First-principles data

tetragonal Ag₅TlSe in P4/nmm, no. 129 by DFT (r2SCAN) -> intrinsic resistivity at 300 K 14.9 μΩ-cm
trigonal Cu₂ZnAl in P3̄m1, no. 164 by DFT (r2SCAN) -> intrinsic resistivity at 300 K 5.3 μΩ-cm